Computed values

| compound | space group | case | theory | remark | result | experimental value |
|---|---|---|---|---|---|---|
| ordered AlP0.5As0.25Sb0.25 | Pmm2 | - | GFN1-xTB (tight binding) | - | cell volume per atom 22.2 Å^3/atom | - |
| IrLaSr | P3m1 | - | HSE06 | - | elastic modulus C33 28.24 GPa; elastic modulus C44 5.45 GPa; ν_VRH 0.324; aggregate compressional wave velocity VP 2.444 km/s; S-wave velocity of the polycrystalline material 1.248 km/s; Debye temperature ΘD from the average sound velocity 125.7 K | - |
| AgNi3Ru2 | P4/mmm | - | HSE12s | - | calculated E_gap 0.00 eV | - |
| wurtzite GaN | - | +2.4% uniaxial deformation along [11-20] | PBEsol on HSE06 bands with spin–orbit coupling | - | isotropically averaged electron mobility μe at 300 K 1751 cm²/(V s); electron mobility along the stress direction at 300 K 1863 cm²/(V s); electron mobility μe at 300 K averaged over directions normal to the stress axis 1694 cm²/(V s); Tr(μh)/3 at T = 300 K 97.52 cm²/(V s); hole mobility parallel to the applied stress at 300 K 58.49 cm²/(V s); μp (⊥ stress, avg., 300 K) 117.0 cm²/(V s) | unstrained GaN (P63mc): electron mobility 900 cm²/(V s) (bulk); unstrained GaN (hexagonal, P63mc): hole mobility 10 cm²/(V s) (300 K) |
| AgAuCs2Te2 | P-6m2 | -1% uniaxial deformation along [0001] | r²SCAN50 | - | cell volume per atom 36.2 Å^3/atom | - |
| B2O4Pt | C2/c | - | PBEsol | without LO-TO splitting | highest phonon wavenumber at q = 0 (without LO–TO splitting) 1114 1/cm | - |
| GeSi4Sn | P3m1 | - | r²SCAN | - | lowest ω_opt(Γ) (< 0 if imaginary) 42.42 1/cm | - |
| RbS5Tl | Cm | - | HSE06 | - | calculated E_gap 2.38 eV | - |
| NaScSeTe | R3m | - | WC | - | electron effective mass 0.60 m₀ | - |
| AsHSr | P2_1/m | - | PET-OMAD-S (machine-learned potential) | - | lowest ω_opt(Γ) (< 0 if imaginary) 57.36 1/cm | - |
| Mo4TaW | Cmmm | -2% (010) biaxial strain | PET-OMat-S (machine-learned potential) | - | lowest ω_opt(Γ) (< 0 if imaginary) 137.9 1/cm | - |
| AlFeNiTi | F-43m | - | LAK | doubtful: it includes the strain energy of another functional's geometry | formation energy from the elements -0.35 eV/atom | - |
| Al3RhRu3Ta | Amm2 | - | MACE-MPA-0 (machine-learned potential) | - | formation energy from the elements -0.77 eV/atom | - |
| AgHg2S2Se2Tl | Cm | - | PET-MAD-S 1.6 (machine-learned potential) | - | formation energy from the elements -0.23 eV/atom | - |
| Ga2AlP2As | I-4m2 | -1.5% biaxial strain in the (001) plane | r²SCAN | - | εzz (z normal to the (001) plane) 1.330 % | - |
| CN3Zr4 | Pm | - | MACE-MPA-0 (machine-learned potential) | - | lowest ω_opt(Γ) (< 0 if imaginary) 113.1 1/cm | - |